DFT results

cubic Ni20Ga3B6 (Fm-3m) was studied in DFT-r2SCAN (remark: on (111)), where its potential of zero charge (r2SCAN) equals 0.23 V and its EDL capacitance computed with the r2SCAN functional equals 17.1 μF/cm².
rhombohedral CdSn2As2 (R-3m) (face: (0 0 1)) was studied in DFT-r2SCAN (remark: on (0001)), where its potential of zero charge (r2SCAN) equals -0.32 V and its EDL capacitance computed with the r2SCAN functional equals 14.9 μF/cm².
monoclinic PdGeSb (P21/c) (face: (1 0 0)) was studied in DFT-r2SCAN (remark: on (100)), where its potential of zero charge (r2SCAN) equals 0.13 V and its EDL capacitance computed with the r2SCAN functional equals 14.6 μF/cm².
monoclinic Zn2InBi5 (Cm) was studied in DFT-r2SCAN (remark: on (010)), where its potential of zero charge (r2SCAN) equals -0.51 V and its EDL capacitance computed with the r2SCAN functional equals 15.9 μF/cm².
Within DFT-r2SCAN, RhIn3 (P42/mnm) (face: (1 1 1)) (remark: on (111)) is found to have a potential of zero charge (r2SCAN) of -0.51 V and an EDL capacitance computed with the r2SCAN functional of 18.8 μF/cm².